Computed values

crystal; space group; system; theory; remark; result
Sn4CuAuPd4; No. 6; -; hybrid DFT (HSE06); -; N(E) within ~0.2 eV of EF 0.259 states/eV per atom
B2Al2NP3; No. 156; -; hybrid DFT (HSE06); -; calculated smallest valence-to-conduction band gap at the same k-point 0.497 eV
Ga2In2P3As; No. 160; -; DFT (r2SCAN); -; "lattice parameter a 4.054 Å; unit cell dimension c 39.82 Å; mass per unit volume 4.720 g/cm^3; average nearest-neighbor distance 2.422 Å"
NbTaZr2Ge2; No. 71; -2.4% biaxial strain in the (001) plane; DFT (PBEsol); -; average volume per atom 17.5 Å3/atom
Cu3CoC6N6; No. 162; on the lattice of CoAg3C6N6; DFT (r2SCAN); -; calculated smallest valence-to-conduction band gap at the same k-point 2.218 eV
VSnS3Se; No. 6; -; DFT (r2SCAN); doubtful: it includes the strain energy of another functional's geometry; formation enthalpy -0.65 eV atom⁻¹
Y2C3N6; No. 12; +2% uniaxial strain along [010]; DFT (r2SCAN); -; "strain energy per atom 1.469 meV/atom; σ_uniaxial (tensile > 0) 2.071 GPa"
AlAuO2; No. 33; on the lattice of AgAlO2; vdW-DF-C09; -; calculated smallest valence-to-conduction band gap at the same k-point 1.191 eV